Simulation summary

With r2SCAN, we obtain for Pb5S3Se2 (Immm) a lattice constant a of 4.279 Å, a lattice constant b of 6.065 Å, a unit-cell parameter c of 21.41 Å, a mass density of 7.710 g/cm3, an average nearest-neighbor distance ⟨dNN⟩ of 2.999 Å and a shortest nearest-neighbor distance of 2.983 Å.